Calculations on AlAs (aluminum arsenide) (F4̄3m, #216) ([100] tensile test at a constant confining pressure of 8 GPa, other stresses relaxed, stress and strain measured from the hydrostatically compressed state) with r2SCAN yield a strain enthalpy at 15% tensile strain of 139.4 meV per atom, a strain enthalpy at 17.5% tensile strain of 192.6 meV per atom and a strain enthalpy at 20% tensile strain of 254.6 meV per atom.